Compound & Symmetry & System & Method & Surface energy per unit area [J/m2] \\
\hline
Mg2TiNbO5N & P1 & (011) surface & r2SCAN & 1.24 \\